| Crystal | Symmetry | Theory | Remark | Formation energy [eV per atom] |
|---|---|---|---|---|
| V3Ru2Fe2 | #166 | r2SCAN meta-GGA | doubtful | -0.2 |
| RuBiAs | #14 | HSE06 hybrid DFT | doubtful: it includes the strain energy of another functional's geometry | -0.2 |
| AlGa3Te2SSe | Cm | DFT-LDA | doubtful: it includes the strain energy of another functional's geometry | -0.5 |
| Nb4W3C3N4 | #156 | HSE06 hybrid DFT | - | -0.7 |
| CaAuBi2 | #139 | r2SCAN meta-GGA | - | -0.5 |
| LaRhGa4Ge2 | #123 | rev-vdW-DF2 | doubtful: it includes the strain energy of another functional's geometry | -0.5 |
| ScInCrWO8 | P3m1 | SCAN | doubtful: it includes the strain energy of another functional's geometry | -2.3 |
| Ag4SnSe5 | #87 | DFT (PBEsol) | - | -0.1 |
| Si8CGe7 | Pm | WC | doubtful: it includes the strain energy of another functional's geometry | 0.1 |
| In6AlAs6Sb | R3m | r2SCAN meta-GGA | - | -0.4 |
| CaRh2Ge2 | #129 | r2SCAN meta-GGA | - | -0.8 |
| CsRbMgFeH6 | #156 | HSE06 hybrid DFT | - | -0.3 |
| Zn3Ta2O8 | #15 | HSE06 hybrid DFT | - | -2.3 |
| LaZrCu | #63 | DFT (PBEsol) | - | 0.0 |
| Sr3HfAl2O9 | P-3m1 | rev-vdW-DF2 | doubtful: it includes the strain energy of another functional's geometry | -3.1 |
| Ag2SiSeTe2 | #36 | MACE-MPA-0 (machine-learned potential) | - | -0.1 |